[r²SCAN] TaSeS (R3m, no. 160): formation energy = -1.07 eV per atom
[PBE] EuRh2Be2 (I4/mmm, no. 139): formation energy = -0.40 eV per atom
[r²SCAN] GdPd2O4 (I41/a, no. 88): formation energy = -1.76 eV per atom
[r2SCAN+U] Ba2CeZrO6 (C2/m, no. 12): formation energy = -3.57 eV per atom
[PBE] MoCr2C2N (R-3m): formation energy = -0.11 eV per atom
[r²SCAN] Li4Rh8Sn3 (Pm-3m, no. 221): formation energy = -0.28 eV per atom
[r2SCAN+rVV10] Mn2CrHf2N5 (Cmc21): formation energy = -1.26 eV per atom
[r²SCAN] V2NiH6 (Immm): formation energy = -0.15 eV per atom
[r²SCAN] Eu2Ga3Si (P6/mmm, no. 191): formation energy = -0.66 eV per atom
[PBE0] HeSiO2 (P3121, no. 152): formation energy = -2.07 eV per atom
[r2SCAN+U+rVV10] Mn2Mo2O7F2 (Imm2, no. 44): formation energy = -2.12 eV per atom
[r²SCAN] GdOsB4 (Pbam, no. 55): formation energy = -0.59 eV per atom